We ran RPBE on Nb segregant at the coincidence interface between Mo(110) and β-Si₃N₄(0001) (one solute atom per 1.05 nm², matched at 15:2 surface cells, rotated by 19.5°, Si3N4 strained by 3.6% and 1.5%) (remark: not checked against measurements; an idealized interface, with no sites tried inside the Si3N4) and found that its minimum segregation energy over all sites, relative to a substitutional site in bulk Mo (negative if bound) is -0.52 eV.

When N absorbed interstitially just under the Al-terminated RuAl(100) surface (the most weakly bound atom of an adsorbed layer of 9.8 N atoms/nm² (7 per cell), with the others left on the surface, most stable site 2.15 to 4.3 Å deep) is calculated with rev-vdW-DF2 (remark: this method missed its lab check on pure metals), the ΔE relative to on-surface N is 1.30 eV.